Calculated properties

formula	symmetry	theory	remark	top zone-centre optical mode [cm-1]
Ba4O10Sn3	I4/mmm, no. 139	DFT-PBEsol	without LO-TO splitting	679
Pb5SSe3Te	I4mm	DFT-PBEsol	without LO-TO splitting	191